Simulation summary

PBEsol ΔSCF on r²SCAN+rVV10 geometries predicts that a Ta atom (bonded to 5 Cl, and to O of the surface) of intact adsorbed TaCl5 on CH₃-functionalized a-SiO₂ with 4.1 Si-CH₃ sites per nm² (θ = 0.69 nm⁻²) (remark: its lab check passed, but had no case like this; one small patch, and a learned potential made the glass; its calibration, in a metal, may not carry over; less sure for a transition metal in a compound) has a core-level Ta 4f7/2 binding energy (from the vacuum level of the adsorbate-free surface, calibrated to one measured line) of 31.78 eV.
PBEsol ΔSCF on r²SCAN+rVV10 geometries gives a surface Ta atom (bonded to 5 N, and to Si of the adsorbate; 0.6 Å below the adsorbate-free surface's top heavy atom) beside reacted SiMe3Cl (split into C3H9Si (on Ta) and Cl (on Ta)) on bare cubic TaN(100), distorted (coverage 0.65 per nm²) (remark: its lab check passed, but had no case like this; the thin slab distorts; the surface is metastable, as it has a lower form; the slab is probably too thin, so it may be 0.4 eV off; its calibration, in a metal, may not carry over; other products may be lower) a core-level Ta 4f7/2 binding energy (from the Fermi level, calibrated to one measured line) of 23.48 eV.